Calculated properties

According to r2SCAN, As in dilute solid solution in tetragonal Hf3 Si2 (space group P4/mbm) has a heat of solution of As on Si's site of -1.74 eV, a heat of solution of As on Si's site at saturation of 0.06 eV, a change of volume by one atom of As on Si's site of 1.3 Å³ and a binding energy of As on Si's site with a vacancy of 0.62 eV. At the PBEsol level, hexagonal Al7 C3 N3 (space group P63mc) shows a density of 3.07 g/cm³, an energy above competing phases of 100 meV/atom and a states at Fermi level of 0.11 per eV per atom. In experiments on it, the density is 3.102 g/cm³ (X-ray density, X-ray diffraction). According to r2SCAN, the orthorhombic Cd3 Sm2 Sn3 (112) surface (space group Pmmm) (remark: on (112), O next to Sm, H to Sm and Sn) has a barrier to splitting adsorbed H2O in r2SCAN of 0.73 eV, an energy of H2O's fragments side by side in r2SCAN of -1.16 eV and a transition-state energy for splitting H2O in r2SCAN of -0.128 eV. At the r2SCAN level, CaAl2Se4 (space group Cccm) shows a volume of 25.4 Å³/atom.